Calculations on the vacancy-nitrogen pair (V_Ga–N_P) in cubic gallium phosphide (charge -1, spin 1, about C3v symmetry, nucleus: P with 4 Ga at 2.36 to 2.39 Å, 3.93 Å from the atom with the most spin, mean of 6 alike) with PBEsol on HSE06 geometries (remark: the isotropic part lacks core polarization; in a test radical the isotropic part was over 25% off the all-electron value) yield an isotropic ³¹P hyperfine coupling a of 13.9 MHz and an axial ³¹P hyperfine coupling b (A∥ = a + 2b) of 8.21 MHz.